First-principles data

| formula | symmetry | theory | remark | maximum site-projected spin moment [Bohr magnetons] |
|---|---|---|---|---|
| TiVMo2O6 | R3 | r2SCAN | doubtful | 1.725 |